With r2SCAN, we obtain for a regular O atom (as a self-trapping site) near the interface of amorphous HfO2 on amorphous InGaZn4O7 (at a depth of 2.3 Å in amorphous InGaZn4O7 from interface 1, with 1 Ga, 1 In and 1 Zn nearest neighbors) (remark: one site in one model; shallow levels aren't counted) a stable defect charge from VBM to CBM of amorphous InGaZn4O7 of 0.00 e.